When Hf2CoCu (Fm-3m) is calculated with DFT-r2SCAN, the C_abs/V of a small sphere in water (400–700 nm) is 16 μm²/μm³ and the C_abs/V of a small sphere in water (700–1350 nm) is 6.7 μm²/μm³.